First-principles data

- O/Cu(111): RPA (VASP) O adatom adsorption energy (1/4 ML) -1.66 eV, differential Ead of O (θ from 1/4 to 1/2 ML) -0.136 eV, differential Ead of O (θ from 1/2 to 1 ML) 1.21 eV
- B substituting for Si in plane 3 (site 2, 4 Si neighbors) at the a-Ti₀.₅₀Si₀.₅₀/Si interface, sample 26: PET-MAD (a learned potential, unrelaxed) E_seg (bulk → site) -0.458 eV